Computed values

Ge(110), each top Ge atom capped by one H, after adsorption of 4.4 HF nm⁻² (1.36 nm^2 surface supercell) was studied in r2SCAN+rVV10 (remark: a rebuilt layer, which a real surface needn't reach; this method missed its lab check on level shifts), where its vacuum level shift relative to the unmodified surface, referenced to the electrostatic potential deep in the slab equals 0.53 eV.
GaN(101̄0) with one NH₂ on each top Ga and one H on each top N, after 6.1 NH₂ per nm² are replaced by Br (0.99 nm^2 surface supercell) was studied in HSE06//r2SCAN+rVV10, where its vacuum level shift relative to the unmodified surface, referenced to the electrostatic potential deep in the slab equals 2.18 eV.
Within HSE06//r2SCAN+rVV10, the initially clean α-MoO₃(010) surface with 3.1 O atoms per nm² each replaced by 2 Cl (1.29 nm^2 surface supercell) (remark: a rebuilt layer, which a real surface needn't reach; the slab may be too thin) is found to have a vacuum level shift relative to the unmodified surface, referenced to the electrostatic potential deep in the slab of -0.70 eV.
Within HSE06//r2SCAN+rVV10, Si(100)-(2×1), with one Br on each dimer atom, after replacing 1.7 Br per nm² by F (1.18 nm² cell) (remark: r2SCAN+rVV10 missed its lab check on level shifts) is found to have a vacuum level shift relative to the unmodified surface, referenced to the electrostatic potential deep in the slab of 0.16 eV.
Within r2SCAN+rVV10, the (0001) surface of α-quartz SiO₂ at 9.7 F nm⁻², after substitution of 0.7 O nm⁻² by 2 F apiece (1.44 nm^2 surface supercell) is found to have a vacuum level shift relative to the unmodified surface, referenced to the electrostatic potential deep in the slab of 0.01 eV.